r²SCAN with HSE06 band edges gives O$_{i}$ in aluminium orthovanadate [P$\bar{1}$] a number of unpaired electrons (q = +3) of 1, a number of unpaired electrons (q = +2) of 0.00, a number of unpaired electrons (q = +1) of 1, a number of unpaired electrons (q = 0) of 0.00, a number of unpaired electrons (q = -1) of 1 and a number of unpaired electrons (q = -2) of 0.00. r²SCAN with HSE06 band edges gives C on O's site in RbSmO2 [R-3m] (remark: further charges may be stable) a number of unpaired electrons (q = +4) of 0.00, a number of unpaired electrons (q = 0) of 2, a number of unpaired electrons (q = -1) of 1 and a number of unpaired electrons (q = -2) of 0.00. r²SCAN+rVV10 gives a random alloy of CuIn0.65Al0.35Te2 [I-42d] an energy of mixing of 3.4 meV/atom, a regular-solution interaction parameter of 0.060 eV per shared site, a volumetric mass density of 5.80 g/cc and a (V − V$_{Vegard}$)/V$_{Vegard}$ of 0.0 %. DFT-HSE06 predicts that the (010) surface plane of chalcocyanite (cupric sulfate) (a half-occupied layer of O termination above a half-occupied layer of SO$_{2}$, a half-occupied layer of O and Cu, from the bulk band edges) has a CBM depth below vacuum of 6.93 eV. r²SCAN+rVV10 with HSE06 band edges predicts that V$_{Cs}$ in CsAsSe$_{2}$ [Pbca] (under the most favorable growth conditions for the defect) (remark: further charges may be stable) has a defect formation enthalpy with the Fermi energy at midgap of 0.39 eV. r²SCAN+rVV10 gives Ag$_{2}$AlAsSe$_{4}$ (110) [I$\bar{4}$] (Se termination above AgAs and, on the other side, AgAlSe$_{2}$ termination above Se) an average surface energy of 0.26 J/m² and a mean direction-averaged surface stress (tensile positive) of 1.0 N/m. r²SCAN with HSE06 band edges predicts that F on O's site in Ba2HfO4 [I4/mmm] (site 4e at 0 0 0.16, in the growth that favours it most) has a defect formation enthalpy with the Fermi energy at midgap of -1.10 eV. DD-RSH-CAM predicts that Nb$_{i}$ in columbite magnesium metaniobate has a double donor level (+/2+) above E$_{v}$ of 4.24 eV, a double donor level (+/2+) below E$_{c}$ of 2.30 eV, a donor level (0/+) above E$_{v}$ of 4.60 eV, a donor level (0/+) below E$_{c}$ of 1.93 eV, an acceptor level (-/0) above E$_{v}$ of 5.13 eV and an acceptor level (-/0) below E$_{c}$ of 1.40 eV. r²SCAN with HSE06 band edges gives H$_{i}$ in silicon(IV) oxide [I$\bar{4}$2d] a donor level (0/+) above E$_{v}$ of 4.87 eV, a donor level (0/+) below E$_{c}$ of 2.84 eV, an acceptor level (-/0) above E$_{v}$ of 5.09 eV and an acceptor level (-/0) below E$_{c}$ of 2.62 eV. r²SCAN+rVV10 gives monoclinic MnSb$_{2}$S$_{4}$ (100) [C2/m] (Sb termination above 2 S) a depth of empty surface states below the conduction band minimum of 0.80 eV and a mean tensile surface stress (τ$_{11}$ + τ$_{22}$)/2 of 0.6 N/m. DFT-HSE06 predicts that the (130) surface of Ca3As4 [Fdd2] (ending in Ca (out of 3 Ca) over half a plane of As and 2 As, from the bulk band edges) has an ionization potential of 3.79 eV. r²SCAN+rVV10 with HSE06 band edges gives Li$_{Cd}$ in HgCd$_{2}$S$_{3}$ [Cmc2$_{1}$] (under the most favorable growth conditions for the defect) a defect formation energy ΔH$_{D}$,q (q = +1, E$_{F}$ = E$_{V}$) of 0.80 eV and a defect formation energy ΔH$_{D}$,q (q = -1, E$_{F}$ = E$_{V}$) of 1.20 eV. DFT-r2SCAN predicts that Ca on Hf's site next to Sn on Hf's site in monoclinic HfO2 [P21/c] has an E$_{bind}$ (Ca$_{Hf}$′′ + Sn$_{Hf}^{×}$ -> (Ca$_{Hf}$–Sn$_{Hf}$)′′, energy cost of separating the pair) of 0.09 eV. DFT-r2SCAN predicts that neutral V$_{Ca}$ in Ca$_{5}$Au$_{2}$ [C2/c] (Wyckoff site 8f, x = 0.22, y = 0.08, z = 0.32, Ca-rich chemical potential) has a defect formation energy (no ionic relaxation) of 1.69 eV. r²SCAN with HSE06 band edges predicts that V$_{Zr}$ in PZT 20/80 [Cmm2] (remark: further charges may be stable) has a transition level (0/3+) above E$_{v}$ of 0.28 eV, a transition level (0/3+) below E$_{c}$ of 2.93 eV, a transition level (4-/0) above E$_{v}$ of 0.51 eV and a transition level (4-/0) below E$_{c}$ of 2.69 eV. r²SCAN+U gives the (110) surface of Ga2CrMoO6 [C2/c] (ending in O over Cr, from the bulk band edges) a CBM depth below vacuum of 3.26 eV.